DFT results

a-Ga2O3, Ga atom (bonded to 4 O; 3.32 Å from the defect) at interstitial H (charge -1; as a hydroxyl; nearest metals Ga at 2.5 Å, Ga at 2.5 Å, Ga at 2.7 Å, Ga at 3.2 Å and Ga at 3.2 Å)
functional: HSE06 on r2SCAN geometries
remark: such values missed their lab check; a learned potential made the glass; metals trap two of the electrons
⁷¹Ga C_Q: -12.0 MHz

a-In-Ga-O (cation ratio In:Ga = 1:2), Ga atom (bonded to 5 O at 1.86 to 2.10 Å), defect-free, quenched sample 8
functional: HSE06 on r2SCAN geometries
remark: such values missed their lab check; a learned potential made the glass
⁷¹Ga C_Q: 24.2 MHz

a-In–Ga–Zn–O with cation ratio In:Ga:Zn = 2:3:1, Ga atom (bonded to 5 O; 3.97 Å from the defect) at an O vacancy (charge +2; the missing O was bonded to 4 In; nearest metals In at 2.0 Å, In at 2.3 Å, In at 2.3 Å, In at 2.4 Å and Ga at 3.8 Å)
functional: LAK on r2SCAN geometries
remark: such values missed their lab check; a learned potential made the glass; includes a lasting rearrangement of the glass; the sign means little, as η is near 1
⁷¹Ga C_Q: -14.3 MHz

a-In–Ga–Zn–O with cation ratio In:Ga:Zn = 1:3:6, Ga atom (bonded to 5 O; 3.55 Å from the defect) at interstitial H (charge -1; as H on metal; nearest metals Zn at 1.6 Å, In at 2.2 Å, Zn at 2.6 Å, Ga at 2.7 Å and Ga at 3.1 Å)
functional: HSE06 on r2SCAN geometries
remark: such values missed their lab check; a learned potential made the glass; usually not the lowest form at this charge; includes a lasting rearrangement of the glass
⁷¹Ga C_Q: 15.0 MHz

a-Ga-Zn-O (cation ratio Ga:Zn = 5:1), Ga atom (with a share of the trapped electrons; neighbours O at 1.84, 1.90 and 1.91 Å; nearest metal Ga at 2.44 Å; 4.29 Å from the defect) at interstitial H (charge -1; as a hydroxyl; nearest metals Ga at 2.2 Å, Zn at 2.5 Å, Ga at 2.5 Å, Ga at 2.7 Å and Ga at 3.1 Å)
functional: HSE06 on r2SCAN geometries
remark: such values missed their lab check; a learned potential made the glass; metals trap two of the electrons; includes a lasting rearrangement of the glass
⁷¹Ga C_Q: -27.4 MHz
asymmetry ηQ of the quadrupole coupling tensor: 0.04

a-In–Ga–Zn–O with cation ratio In:Ga:Zn = 2:1:2, Ga atom (bonded to 4 O; 3.25 Å from the defect) at an O vacancy (charge +2; the missing O was bonded to 1 In and 3 Zn; nearest metals Zn at 1.9 Å, Zn at 2.4 Å, Zn at 2.4 Å, In at 2.6 Å and Zn at 3.1 Å)
functional: r²SCAN
remark: such values missed their lab check; a learned potential made the glass
⁷¹Ga C_Q: 12.2 MHz
asymmetry ηQ of the quadrupole coupling tensor: 0.46

amorphous In-Ga oxide (In:Ga = 1:5), Ga atom (bonded to 5 O at 1.83 to 2.28 Å), defect-free, quenched sample 4
functional: r²SCAN
remark: such values missed their lab check; a learned potential made the glass
⁷¹Ga C_Q: -16.2 MHz
asymmetry ηQ of the quadrupole coupling tensor: 0.62

amorphous In-Ga-Zn oxide (In:Ga:Zn = 5:1:3), Ga atom (bonded to 4 O; 2.96 Å from the defect) at an O vacancy (charge +2; the missing O was bonded to 2 In and 1 Ga; nearest metals In at 1.4 Å, In at 2.5 Å, Zn at 2.9 Å, Ga at 3.0 Å and Zn at 3.3 Å)
functional: LAK on r2SCAN geometries
remark: such values missed their lab check; a learned potential made the glass; includes a lasting rearrangement of the glass; the sign means little, as η is near 1
⁷¹Ga C_Q: 9.9 MHz